* Si substituting for C close to the interface between SiO2 and 4H-SiC(1-100), 0.7 Å into the 4H-SiC from interface 1, at a site bonded to 4 Si, Fermi level at the VBM of 4H-SiC, against Si and graphite: HSE (remark: one site in one model; includes a wider rearrangement of the stack; not checked against measurements) defect formation energy in charge state +4 2.83 eV, defect formation energy in charge state +3 2.45 eV, defect formation energy in charge state +2 2.18 eV, defect formation energy in charge state +1 2.83 eV
* CH3CH(CH3)NCHCH3 on Al-terminated NiAl(100): optB88-vdW//rev-vdW-DF2 (remark: the same calculation in rev-vdW-DF2 missed its lab check) adsorption energy E_ads (negative = bound) -2.54 eV, ΔEf (vs. CH4(g), NH3(g), H2(g)) 1.93 eV
* IrO2 in P42/mnm, Co diffusing by the vacancy mechanism, substitutional on the Ir site, paired with an Ir vacancy, chemical potentials limited by the elemental phases or spontaneous vacancy formation, competing compounds neglected: RPBE on r²SCAN geometries (remark: the same calculation in r2SCAN missed its lab check; a lower path may be missing; diffusion in real samples may be far faster) diffusion activation energy at the equilibrium vacancy concentration under Ir-rich conditions 5.89 eV, diffusion activation energy at the equilibrium vacancy concentration under O-rich conditions 4.06 eV
* ZrN in Fm-3m, free-standing (100) slab, 0.23 nm thick,, 1-atomic-layer slab, [001] transport direction, 300 K: r²SCAN (remark: not checked against measurements; magnetic here, unlike the bulk, perhaps spuriously; functionals differ widely on its moments; another spin state competes) ballistic conductance per unit width at E − EF = -0.2 eV 1.74 G₀/nm, ballistic conductance per unit width at E − EF = -0.1 eV 1.74 G₀/nm, ballistic conductance per unit width at E − EF = +0.1 eV 2.20 G₀/nm, ballistic conductance per unit width at E − EF = +0.2 eV 2.32 G₀/nm
* CH2CCH* → CH2C* + CH* on Al/Ru-terminated RuAl(110): rev-vdW-DF2 C–C separation in the transition state of the bond undergoing scission 1.88 Å, magnitude of the TS imaginary frequency with the slab atoms held fixed 188 cm^-1, Q_ads^TS (Bader, net) -1.35 e, ZPE correction to the forward barrier -0.07 eV
* NbI5* → NbI4* + I* on Cl-precovered, Si-terminated NbSi2(10-12) (7.8 Cl/nm²), 1.53 nm² surface supercell: harmonic transition-state theory on rev-vdW-DF2 (remark: this method missed its lab check on clean surfaces' barriers; the surface itself rearranges; the layer rearranges into a lower form than its reference; an adsorbed state may be short-lived; it may split as it lands; the layer has a lower arrangement that the search missed; counts from the reactant's rearranged layer; the top may be too high, as its layer is in a higher form than the reactant's; no saddle, as the path falls straight to the products; may be too fast, as any rise to the separated fragments isn't counted) log10(kf/s⁻¹) at 200 °C 11.2, log10(kf/s⁻¹) at 300 °C 11.4, log10(kf/s⁻¹) at 400 °C 11.6
* bare W(110), ordered monolayer of the carboxylic acid C8H8O2 (R-COOH → RCOO* + ½ H2, R = benzyl): r²SCAN+rVV10 on rev-vdW-DF2 geometries (remark: this kind of calculation missed its lab check; at one density or more, a carboxylate has bent over, and binds through its carbon too) surface density that minimises the energy per adsorbed molecule (3.54, 4.04 and 4.72 compared) 3.54 molecules/nm²
* the first transition state in the aqueous oxidation of the Si-Si bond of Si(NH2)3-SiH3 (a cluster model of silicon-rich nitride) by H2O2, 3 further explicit waters, etchant at 1 mol/L, multistep oxidation; at this point: Si-O forms: ωB97M-V/SMD//B3LYP-D4 WBI(Si–Si_leaving) 0.92, intrinsic atomic orbital partial charge on the central silicon atom 1.35 e, IAO-derived partial atomic charge on the Si being displaced 0.34 e, WBI(Si–O, forming) 0.16
* initially bare Au(100), after adsorbing 11.9 S per nm², removal of one surface atom as Au(g), 1.34 nm² cell: r²SCAN+rVV10 (remark: not checked against measurements; a rebuilt layer, which a real surface needn't reach; an upper bound) E_rem, lowest value among the sites found, any ligands sourced from the surface 4.02 eV
* wz-GaN:Mg,Hf with 16.7% Mg and 16.7% Hf as percentages of all cation sites, (0001) layer biaxially strained by 0%, one Ga32Mg8Hf8N48 quasirandom cell, no configurational averaging: DFT-LDA (remark: not checked against measurements) a 3.252 Å, lattice parameter c 5.170 Å
* HF2⁻-mediated Ti–O bond scission in the TiO2 model cluster TiF3-OTi(OH)3 in water, explicit solvation by 3 further H2O, 1 mol dm⁻³ etchant, mechanism in which the metal first coordinates the new ligand: ωB97M-V/SMD//B3LYP-D4 (remark: this method missed its lab check; the metal has fewer neighbors than in many solids, so may react far more easily than its film; the metal may hold too few waters; ωB97M-V's barriers on metals are below measured ones; forms with a further bridge, which can be much lower, were left out) gas-phase electronic term ΔE‡_gas of the Gibbs energy of activation at 25 °C -79.2 kJ mol⁻¹, continuum solvation contribution to the Gibbs energy of activation at 25 °C 156.8 kJ mol⁻¹, ZPE part of the Gibbs barrier (25 °C) -6.4 kJ mol⁻¹, thermal enthalpy contribution to the Gibbs free energy of activation at 25 °C -1.6 kJ mol⁻¹, contribution of the entropy of activation to ΔG‡ at 25 °C (−TΔS‡) 0.7 kJ mol⁻¹
* reaction Ir(EtCp)(chd)* → Ir(cyclo[CH2CHCHCHCHCH])(EtCp)* + H* on Ir(100), chd: 1,3-cyclohexadiene: RPBE//rev-vdW-DF2 (remark: this method puts whole depositions too far uphill; an adsorbed state has a lower form, perhaps behind a barrier; an adsorbate's ring lies on the surface, and has nearly left its metal) reaction energy with each species adsorbed separately -2.41 eV
* gaseous Co(CO)3(NO): PBE0-D3(BJ) energy of the triplet relative to the broken-symmetry singlet 92.2 kJ/mol
* Cd in P63/mmc, mode I cleavage on (10-10), cleaved between atomic layers spaced 1.71 Å apart: r²SCAN decohesion energy without relaxation at a separation of 0.15 Å beyond the equilibrium interplanar spacing 0.045 J/m^2, decohesion energy without relaxation at a separation of 0.3 Å beyond the equilibrium interplanar spacing 0.152 J/m^2, decohesion energy without relaxation at a separation of 0.45 Å beyond the equilibrium interplanar spacing 0.288 J/m^2, decohesion energy without relaxation at a separation of 0.51 Å beyond the equilibrium interplanar spacing 0.345 J/m^2, decohesion energy without relaxation at a separation of 0.6 Å beyond the equilibrium interplanar spacing 0.431 J/m^2, decohesion energy without relaxation at a separation of 0.8 Å beyond the equilibrium interplanar spacing 0.609 J/m^2
* Ga-Zn-O in the amorphous phase (Ga:Zn at. ratio 1:1), Zn atom (bonded to 4 O; 3.61 Å from the defect) at an O vacancy (charge 0; the missing O was bonded to 1 Ga and 3 Zn; nearest metals Zn at 1.6 Å, Ga at 1.6 Å, Zn at 1.8 Å, Ga at 3.0 Å and Zn at 3.0 Å): LAK on r²SCAN geometries (remark: such values missed their lab check; a learned potential made the glass; the sign means little, as η is near 1) ⁶⁷Zn quadrupolar coupling constant C_Q -12.2 MHz
* Al2O3 on In-terminated InP(001), P atom (bonded to 1 P at 2.36 Å and 3 In at 2.46 to 2.57 Å; bonded to the added P; 2.2 Å into the InP from the interface) at P on In's site (charge 0; 0.4 Å into the InP from the interface) in a stack: HSE06 ΔSCF (remark: atoms' shifts narrowly missed their lab check; one small model of the interface; this charge may be bound only by the small cell) P 2p chemical shift relative to the same atom in the absence of the defect 0.08 eV
* zinc-blende GaAs in F-43m, substitutional Ir impurity at the Ga site (Ir(Ga)), neutral, defect concentration 1 × 10²⁰ cm⁻³: r²SCAN + T-matrix and Boltzmann transport (remark: this method missed its lab check; rough, as its electronic state depends on the k-points; rough, as its distortion may be an artifact of one k-point) 200 K lattice thermal conductivity 18.5 W/m·K, 400 K lattice thermal conductivity 12.3 W/m·K, 600 K lattice thermal conductivity 9.21 W/m·K
* Rh2Si in Pnma, N–vacancy complex (N(i)–V(Rh)), 4c-site Rh vacancy, first neighbor Si at 2.47 Å: LAK + defect scattering theory (remark: not checked against measurements) direction-averaged residual resistivity per atomic percent in the dilute limit 56.3 μΩ cm per at.%
* AlN in F-43m, shear plane (111), shear direction [11-2], remaining stresses zero: r²SCAN min. Al-N distance at max. stress (neighbors defined at zero strain) 1.89 Å, maximum Al–N bond length at peak stress (bonds as defined in the unstrained crystal) 1.92 Å
* amorphous In-Ga-Zn oxide (In:Ga:Zn = 2:1:3), Zn atom (bonded to 4 O; 3.43 Å from the defect) at an O vacancy (charge +2; the missing O was bonded to 1 In, 1 Ga and 2 Zn; nearest metals Zn at 2.2 Å, Ga at 2.3 Å, Zn at 2.4 Å, In at 2.6 Å and Zn at 3.4 Å): r²SCAN (remark: not checked against measurements; a learned potential made the glass; without the cell's charged background, about 0.2 eV higher per unit of positive charge; with the core hole its sign may differ) initial-state contribution to the Zn 1s binding energy shift from the average over Zn atoms in the defect-free film -0.18 eV, initial-state Zn 1s core-level binding energy shift relative to the same atom in the defect-free structure 0.08 eV
* gas-phase La(NCO)2⁺ production via e⁻ + La(NCO)3 → La(NCO)2⁺ + NCO + 2e⁻: r²SCAN-D4//ωB97X-D3(BJ) (remark: not checked against measurements) thermochemical reaction threshold ΔE(0 K) 10.76 eV
* Ti in P63/mmc, lithium impurity atoms dissolved: r²SCAN (remark: this method missed its lab check; this route is in doubt) Q_int (equilibrium, from the most stable site) 1.99 eV
* adsorbed MoO2I2 on Mo(321) with preadsorbed NH at 12.6 per nm², 1.11 nm² surface supercell: RPBE//rev-vdW-DF2 (remark: the same calculation in rev-vdW-DF2 missed its lab check on clean surfaces; it may split as it lands) adsorption energy E_ads (negative = bound) -2.26 eV
* CuAu-ordered GaAlAs2 in P-4m2, Pd on Al's site, an ordered alloy: DD-RSH-CAM (remark: less sure for a partly filled d or f shell) ε(1+/0) − Ev 0.18 eV, Ec − ε(1+/0) 1.84 eV, ε(0/1−) − Ev 0.83 eV, Ec − ε(0/1−) 1.18 eV, ε(1−/2−) − Ev 1.47 eV, Ec − ε(1−/2−) 0.54 eV
* Re-doped Mo(110)/bilayer graphene coincidence interface, most compressed Mo lattice site, one substitutional solute per 1.12 nm² of interface, 16:22 surface-cell coincidence, 6.2° rotation between lattices, graphene strain -0.1% / -2.6%: r²SCAN+rVV10 (remark: not checked against measurements; an idealized interface, with no sites tried inside the graphene) segregation energy ΔE_seg from a bulk Mo substitutional site (negative if bound) 0.33 eV
* initially bare WO3(001) (monoclinic phase) + 3.7 HCl/nm² adsorbed, surface unit cell of 1.08 nm²: RPBE//r²SCAN+rVV10 modification-induced vacuum level shift, measured against the potential deep inside the slab 0.49 eV
* Ru(0001) (clean), band of the C-O stretch of CO bonded to Ru (one mode per cell) at the reacting site after the step Ni(CO)4 → Ni(CO)3* + CO*, 1.0 nm² supercell: r²SCAN+rVV10 (remark: such values missed their lab check in r2SCAN+rVV10; the product may have lower forms) harmonic frequency 2027 cm^-1
* SiH3SiHSiH3 adsorbed on Ru/Si-terminated CsCl-type RuSi(110) precovered with 14.4 Si per nm², 0.97 nm² cell: RPBE//rev-vdW-DF2 (remark: the same calculation in rev-vdW-DF2 missed its lab check on clean surfaces; the surface itself rearranges) E_f (vs. SiH4(g), H2(g)) 0.16 eV
* O at a subsurface interstitial site of Si-terminated ZrSi2(021), axis convention c < a < b, Γ_O = 1.6 nm⁻², preferred site between 2.58 and 5.16 Å deep: rev-vdW-DF2 O vibrational frequency (lowest of three modes, frozen lattice) 216 cm^-1, O local vibrational mode (LVM) frequency, middle of three, host frozen 433 cm^-1, highest of the three vibrational frequencies of O (host atoms fixed) 725 cm^-1
* bare rutile GeO2(110), ordered monolayer of the sulfonic acid C12H26O3S (R-SO3H → RSO3* + H*, R = dodecyl, H* on a surface anion): optB88-vdW on rev-vdW-DF2 geometries (remark: not checked against measurements; sensitive to the slab's thickness; a small difference, which magnifies errors) differential reaction energy per molecule from 2.80 to 3.74 molecules/nm² (negative = favorable) -2.7 eV
* non-crystalline In–Ga–Zn oxide with [In]:[Ga]:[Zn] = 4:2:3, hydroxyl's H at interstitial H (charge -1; with two electrons trapped on metals): HSE06 on r²SCAN geometries (remark: such values missed their lab check, which had only other elements; a learned potential made the glass; most sites may ionize in a larger cell; some sites include a lasting rearrangement of the glass; most sites are probably less stable than at charge +1) absolute ²H quadrupole coupling constant C_Q, averaged over the 6 sites where the attached O is coordinated by 2 In and 1 Zn 0.243 MHz
* reaction Ni(CH2CHCH2)(Cp)* → Ni(Cp)* + CH2CHCH2* on Ni/Si-terminated NiSi(111) precovered with 7.8 Ni per nm², 1.16 nm² surface supercell: r²SCAN+rVV10//rev-vdW-DF2 (remark: the same calculation in rev-vdW-DF2 missed its lab check on clean surfaces' barriers; an adsorbed state may be short-lived; the barrier may be far too high, as the top wasn't joined to the reactant; a lower path, on which other bonds change too, may exist; no saddle, as the path falls straight to the products) E_max(proposed path) − E(adsorbed reactant) 0.49 eV